Computed values

Si(100)-(2×1):Cl with one Cl per dimer atom, reaction GeH4 → GeH3* + H* (opening one of the surface's Si-Si bonds), 1.18 nm² cell by rev-vdW-DF2//r²SCAN+rVV10 (remark: not checked against measurements) -> energy change of reaction from isolated reactants to adsorbed products 0.42 eV
gaseous MnF4, name: manganese tetrafluoride by ωB97M-V without VV10//ωB97X-D3(BJ) (remark: not checked against measurements) -> mean static electronic polarizability ⟨α⟩ 5.17 Å³
W (Im-3m), Rh on W's site at the 1/2⟨111⟩ screw dislocation, Burgers vector 1/2⟨111⟩, line along ⟨111⟩, one defect per 8.2 Å of line by r²SCAN on PBEsol geometries (remark: this method missed its lab check) -> E_b to the dislocation, positive if attractive 1.12 eV
Ge, substitutional Sn atom, neutral by PBEsol (partly with r²SCAN force constants) + T-matrix and Boltzmann transport (remark: the same calculation in r2SCAN missed its lab check; the host's gap nearly or wholly closes in this functional) -> lattice thermal conductivity at room temperature for a defect concentration of 1 × 10¹⁷ cm⁻³ 49.9 W m-1 K-1, lattice thermal conductivity κ_L (300 K, 1e18 defects/cm³) 49.7 W m-1 K-1, lattice thermal conductivity κ_l (300 K, 1e19 defects/cm³) 48.3 W m-1 K-1, κ_L at room temperature with 1 × 10²⁰ defects/cm³ 40.8 W m-1 K-1, phononic thermal conductivity at room temperature with 1 × 10²¹ defects per cubic centimetre 25.7 W m-1 K-1
TiO2:Al (rutile, 2 Al_Ti + 1 V_O in 16 f.u.), lowest arrangement found, (100) film at -1% biaxial strain, space group Cm, the ideal rutile cell's axes, single domain at 0 K and fixed strain by DFT (LDA) (remark: the same calculation in r2SCAN+rVV10 missed its lab check; the rutile cell can't hold a distortion that may lower it; undoped rutile TiO2 comes out much too soft) -> min. principal dielectric constant (static) 54.4, second-largest principal static dielectric constant 88.3, maximum principal static relative permittivity 218
HfO2 (amorphous, 6.7 surface OH per nm²), O atom (bonded to C and Hf; accepting an H bond from O) of intact adsorbed Hf(OMe)4, coverage 0.84 per nm² by r²SCAN ΔSCF on r²SCAN+rVV10 geometries (remark: its lab check passed, but had no case like this; one small patch, and a learned potential made the glass) -> O 1s core-level binding energy (CLBE, from the surface's pre-adsorption vacuum level, aligned to one measured peak) 535.93 eV, binding energy offset of the oxygen 1s photoemission peak from the substrate's own peak 1.58 eV, O 1s BE shift from the substrate line (initial-state part only) 0.77 eV, O 1s final-state shift vs. the substrate line 0.81 eV
gas-phase dissociation EtCOOH⁺ → CH3CHC(O)OH + H⁺, parent molecule: propionic acid by ωB97M-V//ωB97X-D3(BJ) (remark: not checked against measurements) -> dissociation energy D_0 7.13 eV
HfZrO4 (Pc), C on the O site, polar orthorhombic phase, Hf and Zr in alternate (001) planes, charge +1, spin 1/2, on the O site with 2 Hf and 2 Zr at a mean 2.19 Å, about C1 symmetry, nucleus: Hf with 6 O at 2.02 to 2.36 Å and 1 C at 2.53 Å, 2.53 Å from the atom with the most spin by DFT-HSE06 (remark: this charge is never the stable one; the isotropic part lacks core polarization) -> ¹⁷⁷Hf HFC principal value A_ii (lowest in magnitude) 21.5 MHz, ¹⁷⁷Hf principal hyperfine coupling constant (middle by magnitude) 22.4 MHz, ¹⁷⁷Hf A-tensor eigenvalue of largest magnitude 42.6 MHz
β-Si3N4(0001) with 6.0 NH2 and 6.0 NH per nm², reaction N-H* + SiH3(NSi2H6) → N-SiH3* + disilazane (first ligand exchange), 1.50 nm² cell by transition-state theory on ωB97M-V//r²SCAN+rVV10 with a CCSD(T) cluster correction (remark: r2SCAN+rVV10 missed its lab check on barriers; a higher saddle may lie on the way; a lower path may exist) -> log10 of the reaction rate per free site in s⁻¹ from the gas at 1 Torr and 100 °C -8.8, log10 of the reaction rate per free site in s⁻¹ from the gas at 1 Torr and 200 °C -7.1, log10 of the reaction rate per free site in s⁻¹ from the gas at 1 Torr and 300 °C -5.9, log10 of the reaction rate per free site in s⁻¹ from the gas at 1 Torr and 400 °C -5.1, log10 k_ads→TS (k in s⁻¹) at 100 °C -3.4, log10 k_ads→TS (k in s⁻¹) at 200 °C -0.3
V2AlC (P63/mmc), vacancy-mediated Cu diffusion, on Al's site, paired with a vacancy of Al by DFT-r2SCAN (remark: this method missed its lab check) -> Q at fixed vacancy concentration 1.00 eV
H_O (one H on an O site) in amorphous In-Ga-Zn oxide with In:Ga:Zn = 1:2:1, 24 sampled sites that can trap electrons, Fermi level at the conduction band minimum by HSE06 (relaxed in HSE06) (remark: a learned potential made the glass; not checked against measurements) -> percentage of sites whose stable charge state is +1 96 %, percentage of sites whose stable charge state is -1 4 %
cyclo[CH(SiI3)CHCHCHCH]* → cyclo[CH(SiI2)CHCHCHCH]* + I* on the Si-terminated (111) surface of CoSi2 by harmonic transition-state theory on r²SCAN+rVV10//rev-vdW-DF2 (remark: the same calculation in rev-vdW-DF2 missed its lab check on barriers) -> log10 k_f(200 °C) in s⁻¹ 4.4, log10 k_f(300 °C) in s⁻¹ 6.1, log10 k_f(400 °C) in s⁻¹ 7.3, base-10 logarithm of the per-site reverse rate constant in s⁻¹ at 300 °C and unit coverages -6.7, log10 of the fraction of gas-phase collisions with the surface that lead to reaction at 300 °C -2.7
amorphous In-Ga oxide (In:Ga = 3:1), O atom (bonded to 2 In and 1 Ga; 4.00 Å from the defect) at an O vacancy (charge 0; the missing O was bonded to 3 In and 1 Ga; nearest metals Ga at 1.5 Å, In at 1.8 Å, In at 2.4 Å, In at 3.3 Å and Ga at 3.3 Å) by DFT-r2SCAN (remark: such values missed their lab check; a learned potential made the glass) -> ¹⁷O quadrupolar coupling constant C_Q 4.57 MHz, asymmetry parameter η of the electric field gradient tensor 0.57
clean TiN (100) facet, methanesulfonic acid adsorbed, 1.16 nm² cell by transition-state theory on r²SCAN+rVV10 (remark: not checked against measurements) -> Arrhenius activation energy for molecular desorption (250 °C) 0.88 eV, log10 of the frequency factor for molecular desorption in s⁻¹ at 250 °C 17.1, lg(k_des/s⁻¹), molecular desorption, T = 150 °C 6.6, lg(k_des/s⁻¹), molecular desorption, T = 250 °C 8.6, lg(k_des/s⁻¹), molecular desorption, T = 350 °C 9.9, lg(k_des/s⁻¹), molecular desorption, T = 450 °C 10.9
gas-phase dissociation IrCp(C2Me2)(CO)⁺ → Ir(C2Me2)(CO)⁺ + Cp, C2Me2: 2-butyne by ωB97M-V//ωB97X-D3(BJ) (remark: not checked against measurements) -> dissociation energy D_0 4.06 eV
amorphous InGaZnO4 with 6.9 OH per nm², bis(ethylcyclopentadienyl)ruthenium adsorbed on a full inhibitor layer of butanethiol (bound by BuSH + OH* → C4H9S* + H2O; 5.2 per nm²), less one molecule per cell,, 1.16 nm² cell by HSE06-D3(BJ)//r²SCAN+rVV10 (remark: not checked against measurements; one patch of a glass that a learned potential made; the slab has a lower form) -> non-dissociative adsorption energy (negative if bound) -0.74 eV